crystal & symmetry & theory & remark & result \\
\hline
tetragonal SnHgTl$_{2}$Te$_{4}$ & I-42m & HSE06 + SOC & - & undoped Seebeck coefficient (300 K) -334 μV/K; undoped Seebeck coefficient (600 K) -214 μV/K; undoped Seebeck coefficient (900 K) -175 μV/K \\
orthorhombic HgAg$_{2}$SiO$_{4}$ & Fmm2 & HSE06 + SOC & - & undoped Seebeck coefficient (600 K) -667 μV/K; undoped Seebeck coefficient (900 K) -485 μV/K \\
HgCdSe2 & Cm & HSE06 + SOC & - & undoped Seebeck coefficient (best conducting, 300 K) -735 μV/K; undoped Seebeck coefficient (best conducting, 600 K) -359 μV/K; undoped Seebeck coefficient (best conducting, 900 K) -233 μV/K; undoped Seebeck coefficient (second, 300 K) -743 μV/K; undoped Seebeck coefficient (second, 600 K) -361 μV/K; undoped Seebeck coefficient (second, 900 K) -238 μV/K \\
tetragonal Hg$_{2}$GeSiP$_{4}$ & I-4 & r2SCAN + SOC & The undoped crystal's own electrons and holes change the coefficient by 10 μV/K or more up to 10¹⁸ per cm³ at 900 K, and the second set's often at heavier doping and lower temperature too. Those values hang on the gap, and on giving electrons and holes the same relaxation time. r2SCAN usually makes a gap too narrow. HSE06 gives these bands a gap of 1.43 eV & undoped Seebeck coefficient (a, 600 K) -486 μV/K; undoped Seebeck coefficient (a, 900 K) -331 μV/K; undoped Seebeck coefficient (c, 600 K) -347 μV/K; undoped Seebeck coefficient (c, 900 K) -246 μV/K \\